We ran PBE+D3(BJ) on w-BN (space group P6$_{3}$mc) (under uniaxial strain of +3% in the [0001] direction, other dimensions fixed) and found that its wavenumber of the lowest-lying optical phonon at the Brillouin zone centre (negative if imaginary) is 467.7 1/cm and its orientationally averaged electronic relative permittivity ε$_{r}$,∞ is 4.665. In experiments on unstrained BN (phase not stated), the electronic permittivity is 4.5 (optical dielectric constant).